{"formula": "AuIn3Zr4", "sg": "P4/mmm, No. 123", "xc": "HSE06 hybrid DFT", "theoretical band gap [eV]": 0.00}